When the Co(tmeda)Cl2/purge/SiH4/purge thermal ALD cycle for CoSi on CoSi(100) (Co/Si termination) (doses: 10 Pa for 2 s then 100 Pa for 10 s, with 5 s purges, tmeda: tetramethylethylenediamine) is calculated with a mean-field microkinetic model on RPBE//rev-vdW-DF2 (worse than guessing on published processes) (remark: this model missed its lab check; growth from the precursor alone may be false; the precursor already loosens a ligand as it lands; the model has no sink for the precursor's carbon, so any that stays limits growth; some by-products' volatility is assumed; self-limited growth, off the film's composition; the amount may depend on the film's assumed reach), the net per-cycle Co growth at 200 °C is 12 atoms/nm², the net per-cycle Si growth at 200 °C is 25 atoms/nm², the net per-cycle Co growth at 300 °C is 12 atoms/nm², the net per-cycle Si growth at 300 °C is 24 atoms/nm², the net per-cycle Co growth at 400 °C is 16 atoms/nm² and the net per-cycle Si growth at 400 °C is 32 atoms/nm². We ran a mean-field microkinetic model on optB88-vdW//rev-vdW-DF2 (worse than guessing on published processes) on CoSi2 growth by thermal ALD from cobalt N,N'-dimethylacetamidinate, Co(Me-amd)2, and then Si2H6 on silicon-terminated CoSi2(111) (doses: 10 Pa for 2 s then 100 Pa for 10 s, with 5 s purges, Me-amd: N,N'-dimethylacetamidinate) (remark: this model missed its lab check; growth from the precursor alone may be false; the precursor already loosens a ligand as it lands; the model has no sink for the precursor's carbon, so any that stays limits growth; self-limited growth, with solid C favoured; the amount may depend on the film's assumed reach) and found that its net per-cycle Co growth at 200 °C is 14 atoms/nm² and its net per-cycle Si growth at 200 °C is 29 atoms/nm².